DFT results

Crystal; Space group; System; Theory; Remark; Electromigration wind-force coefficient K, Z*_wind × ρ, with j parallel to the jump vector (negative = force in the direction of electron flow) [μΩ-cm]
Nb; Im3̄m; hop of a single Si impurity into an adjacent Nb vacancy, d = 2.86 Å, Δ(x, y, z) = (0.5, 0.5, 0.5) in fractional coordinates; LAK + a wind-force scattering model; "the same calculation in r2SCAN missed its lab check; its sign is often wrong in transition metals"; 73
Ta; Im-3m; jump of one solute Zr atom into a neighboring Ta vacancy, 2.86 Å jump with fractional vector 0.5, 0.5, 0.5; PBEsol + a wind-force scattering model; "the same calculation in r2SCAN missed its lab check; its sign is often wrong in transition metals"; 94